Q: What does HSE06 on r²SCAN geometries give for an O atom (neighbours Zn at 1.92 Å (which has 3 O), Zn at 2.02 Å (4 O), Zn at 2.11 Å (4 O), In at 2.12 Å (5 O); 3.0 Å from the defect) at an O vacancy holding one H (charge +1; as H on metal; the missing O was bonded to 1 Ga and 2 Zn; nearest metals Ga at 1.8 Å, Zn at 2.1 Å, Zn at 2.8 Å, In at 3.1 Å and Ga at 3.7 Å) in amorphous InGaZnO4 of low density (4.75 g/cm³) (remark: such values missed their lab check; a learned potential made the glass)?
A: The C_Q(¹⁷O) is -1.82 MHz and the asymmetry parameter η of the electric field gradient tensor is 0.64.

Q: What does DFT (r2SCAN) give for an O atom (bonded to 3 Ga; 2.27 Å from the defect) at an O vacancy (charge +2; the missing O was bonded to 3 Ga; nearest metals Ga at 1.7 Å, Ga at 2.0 Å, Ga at 2.0 Å, Ga at 3.0 Å and Ga at 3.5 Å) in Ga2O3 with an amorphous structure (remark: such values missed their lab check; a learned potential made the glass; includes a lasting rearrangement of the glass)?
A: The C_Q(¹⁷O) is 6.06 MHz and the asymmetry parameter η of the electric field gradient tensor is 0.48.

Q: What does r²SCAN with semicore states give for an O atom (bonded to 2 In and 2 Zn at 1.98 to 2.21 Å) (the lower in coupling of 2 such) in amorphous phase of In-Ga-Zn-O with 2:1:3 cation stoichiometry (no defects, quench #2) (remark: such values missed their lab check; a learned potential made the glass)?
A: The C_Q(¹⁷O) is -2.13 MHz.

Q: What does HSE06 on r²SCAN geometries give for an O atom (bonded to 2 Ga and 1 Zn; 2.68 Å from the defect) at interstitial H (charge -1; as H on metal; nearest metals Ga at 1.6 Å, Zn at 2.1 Å, Ga at 2.6 Å, Zn at 2.7 Å and Ga at 3.1 Å) in amorphous phase of In-Ga-Zn-O with 1:1:2 cation stoichiometry (remark: such values missed their lab check; a learned potential made the glass; usually not the lowest form at this charge)?
A: The C_Q(¹⁷O) is 5.14 MHz.

Q: What does DFT (r2SCAN) give for an O atom (bonded to 2 In and 1 Ga; 3.74 Å from the defect) at interstitial H (charge -1; as H on metal; nearest metals In at 1.8 Å, In at 1.9 Å, Ga at 2.8 Å, In at 3.4 Å and Ga at 3.5 Å) in amorphous phase of In-Ga-Zn-O with 2:1:1 cation stoichiometry (remark: such values missed their lab check; a learned potential made the glass; usually not the lowest form at this charge)?
A: The C_Q(¹⁷O) is 4.42 MHz and the asymmetry parameter η of the electric field gradient tensor is 0.24.

Q: What does HSE06 on r²SCAN geometries give for an O atom (bonded to 1 In and 2 Ga; 3.12 Å from the defect) at interstitial H (charge -1; as H on metal; nearest metals Zn at 1.7 Å, In at 2.0 Å, Zn at 2.4 Å, Ga at 3.2 Å and In at 3.2 Å) in amorphous phase of In-Ga-Zn-O with 4:2:3 cation stoichiometry (remark: such values missed their lab check; a learned potential made the glass; usually not the lowest form at this charge)?
A: The C_Q(¹⁷O) is 5.34 MHz.

Task: estimate the LAK on r²SCAN geometries result for an O atom (bonded to 1 In, 1 Ga and 1 Zn at 1.84 to 2.08 Å) in amorphous phase of In-Ga-Zn-O with 2:2:1 cation stoichiometry (no defects, quench #1) (remark: such values missed their lab check; a learned potential made the glass).
Answer: C_Q(¹⁷O) 4.45 MHz

Task: estimate the HSE06 on r²SCAN geometries result for an O atom (bonded to 1 Ga and 2 Zn at 1.86 to 1.98 Å) in amorphous phase of In-Ga-Zn-O with 1:1:4 cation stoichiometry (no defects, quench #1) (remark: such values missed their lab check; a learned potential made the glass).
Answer: C_Q(¹⁷O) 5.40 MHz

Task: estimate the DFT (r2SCAN) result for an O atom (bonded to 1 In and 2 Zn; to 2 In and 2 Zn without the defect; 2.57 Å from the defect) at an O vacancy (charge 0; the missing O was bonded to 3 In and 1 Zn; nearest metals Zn at 1.5 Å, In at 2.0 Å, In at 2.4 Å, In at 2.7 Å and In at 3.4 Å) in amorphous phase of In-Ga-Zn-O with 3:1:2 cation stoichiometry (remark: such values missed their lab check; a learned potential made the glass; includes a lasting rearrangement of the glass).
Answer: C_Q(¹⁷O) -3.77 MHz and asymmetry parameter η of the electric field gradient tensor 0.88

Task: estimate the DFT (r2SCAN) result for an O atom (neighbours Ga at 1.86 Å (which has 3 O), Ga at 1.94 Å (5 O), In at 2.07 Å (7 O); 3.32 Å from the defect) at an O vacancy (charge 0; the missing O was bonded to 1 In and 2 Ga; nearest metals Ga at 1.6 Å, In at 1.6 Å, Ga at 2.7 Å, Ga at 3.0 Å and In at 3.2 Å) in amorphous indium gallium oxide with an atomic In:Ga ratio of 1:1 (remark: such values missed their lab check; a learned potential made the glass).
Answer: C_Q(¹⁷O) 5.44 MHz and asymmetry parameter η of the electric field gradient tensor 0.52

Task: estimate the DFT (r2SCAN) result for an O atom (bonded to 2 In and 2 Zn; 2.54 Å from the defect) at an O vacancy (charge 0; the missing O was bonded to 2 In and 1 Zn; nearest metals In at 2.0 Å, Zn at 2.1 Å, In at 2.6 Å, In at 2.7 Å and Ga at 3.4 Å) in amorphous phase of In-Ga-Zn-O with 3:1:1 cation stoichiometry (remark: such values missed their lab check; a learned potential made the glass; it may ionize in a larger cell).
Answer: C_Q(¹⁷O) -1.42 MHz and asymmetry parameter η of the electric field gradient tensor 0.54

Q: What does HSE06 on r²SCAN geometries give for an O atom (bonded to 3 In and 1 Zn at 2.02 to 2.20 Å) in amorphous phase of In-Ga-Zn-O with 5:1:3 cation stoichiometry (no defects, quench #3) (remark: such values missed their lab check; a learned potential made the glass)?
A: The C_Q(¹⁷O) is 2.99 MHz.